Task: estimate the PBEsol+DMFT result for CrAu₅ [Cmmm, #65].
Answer: largest lasting moment of a d shell in the paramagnet 4.447 μB and largest instantaneous moment of a d shell 4.513 μB

Q: What does SevenNet-0+D3(BJ) (machine-learned potential) give for C₁₈H₈N₄O₂ [C2/m, #12] (uniaxial strain ∥ [100]: -1%)?
A: The energy relative to the unstrained cell is 0.000 meV/atom and the uniaxial stress, positive in tension is -0.007 GPa.

Q: What does optB88-vdW give for InPTe [C2/m, #12]?
A: The volume is 30.3 Å³/atom.

Task: estimate the HSE06 result for RbCrS₂O₈ [P3̄, #147].
Answer: calculated band gap 5.01 eV

Measurements on unstrained Pd0.5Co0.5 (alloy) find a band gap of 0 eV (metallic, no gap).
Task: estimate the rMS-RPBEl result for CoPd [Pmma, #51] (-3% equibiaxial strain in (001)).
Answer: calculated band gap 0.00 eV

Task: estimate the r²SCAN+rVV10 result for VSn2TaTe7Se [Pm] (at 8 GPa).
Answer: volume 24.9 Å³/atom

Task: estimate the r2SCAN result for ZrTiTa2N4 [Pmm2] (+1% biaxial strain in the (001) plane).
Answer: density of states within about 0.2 eV of the Fermi level 0.344 states/eV per atom, energy relative to the unstrained cell 4.271 meV/atom and mean in-plane stress, positive in tension 6.450 GPa

Q: What does PBEsol give for InAlS2 [R-3m]?
A: The bulk modulus is 63 GPa.